Calculated properties

PET-OMat-S (machine-learned potential) gives ordered Na0.5K2.5P (No. 156) a formation energy of -0.23 eV/atom.